DFT results

According to DFT (PBEsol), Ni2Co (P-3m1, no. 164) has an orbital magnetic moment of the most magnetic element of 0.070 μ_B.